Calculated properties

Calculations on monoclinic Cr1 K1 O7 V2 (space group P2/c, #13) (transition: either) with HSE06 fit to orders yield a mean-field T_C or T_N from J_ij fitted to HSE06 spin-configuration energies of 15 K, a Curie-Weiss temperature from HSE06 energy mapping of 15 K and a width of the magnon spectrum from mapping HSE06 energies of magnetic orders onto a spin model of 5 meV.